{"compound": "gas-phase dissociation Mo(acac)3 → Mo(acac)2 + acac", "system": "acac: acetylacetonato", "method": "B2GP-PLYP-D3(BJ)//ωB97X-D3(BJ)", "remark": "not checked against measurements", "bond dissociation energy at 0 K [eV]": 4.24}
{"compound": "gas-phase dissociation La(NMe2)2(OH) → La(NMe2)(OH) + NMe2", "method": "B2GP-PLYP-D3(BJ)//ωB97X-D3(BJ)", "remark": "not checked against measurements", "bond dissociation energy at 0 K [eV]": 3.38}
{"compound": "gas-phase dissociation As(NEt2)2(OH) → As(NEt2)2 + OH", "method": "r2SCAN-D4//ωB97X-D3(BJ)", "remark": "not checked against measurements", "bond dissociation energy at 0 K [eV]": 3.47}
{"compound": "the gas-phase dissociation NbF4(OtBu) → NbF3(OtBu) + F", "method": "r2SCAN-D4//ωB97X-D3(BJ)", "remark": "not checked against measurements", "bond dissociation energy at 0 K [eV]": 5.59}
{"compound": "gas-phase dissociation Ti(NMe2)3(SMe) → Ti(NMe2)3 + SMe", "method": "B2GP-PLYP-D3(BJ)//ωB97X-D3(BJ)", "remark": "not checked against measurements", "bond dissociation energy at 0 K [eV]": 3.66}
{"compound": "gas-phase dissociation Hf(SiCl3)(NMe2)3 → Hf(NMe2)3 + SiCl3", "method": "B2GP-PLYP-D3(BJ)//ωB97X-D3(BJ)", "remark": "not checked against measurements", "bond dissociation energy at 0 K [eV]": 3.69}
{"compound": "gas-phase dissociation Hf(NiPr2)(OMe)3 → Hf(OMe)3 + NiPr2", "method": "PBE0-D3(BJ)//ωB97X-D3(BJ)", "remark": "not checked against measurements", "bond dissociation energy at 0 K [eV]": 3.81}
{"compound": "reaction Y(NCO)3(g) → Y(NCO)2(g) + NCO(g)", "method": "CCSD(T)//ωB97X-D3(BJ)", "remark": "not checked against measurements", "bond dissociation energy at 0 K [eV]": 5.35}
{"compound": "gas-phase dissociation BMe2(CH2Ph) → BMe(CH2Ph) + CH3", "method": "ωB97M-V//ωB97X-D3(BJ)", "remark": "not checked against measurements", "bond dissociation energy at 0 K [eV]": 4.52}
{"compound": "the gas-phase dissociation Sc(NMe2)2(OH) → Sc(NMe2)2 + OH", "method": "B2GP-PLYP-D3(BJ)//ωB97X-D3(BJ)", "remark": "not checked against measurements", "bond dissociation energy at 0 K [eV]": 5.59}
{"compound": "gas-phase dissociation SnMe3(iPr) → SnMe3 + iPr", "method": "CCSD(T)//ωB97X-D3(BJ)", "remark": "not checked against measurements", "bond dissociation energy at 0 K [eV]": 2.74}
{"compound": "gas-phase dissociation Y(OH)(OiPr)2 → Y(OH)(OiPr) + OiPr", "method": "ωB97M-V//ωB97X-D3(BJ)", "remark": "not checked against measurements", "bond dissociation energy at 0 K [eV]": 4.86}